Computed values

WCoGe (space group #186), on the lattice of NbCoGe by DFT-r2SCAN → DOS near E_F (about ±0.2 eV) 0.682 states/eV per atom, directionally averaged bare plasma frequency 2.882 eV, bare in-plane plasma frequency ω_p,ab 1.829 eV, c-axis Drude plasma frequency 4.270 eV, direction-averaged resistivity scaling figure of merit (ρ_0λ) 16.15 10⁻¹⁶ Ω m², basal-plane ρλ 29.54 10⁻¹⁶ Ω m²
CaLa2Cd3 (space group P4/mmm) by BEEF-vdW → DOS near E_F (about ±0.2 eV) 1.007 states/eV per atom